compound & symmetry & theory & formation energy [eV atom⁻¹] \\
\hline
hexagonal AgCu5 & P-62m & PBEsol & 0.1 \\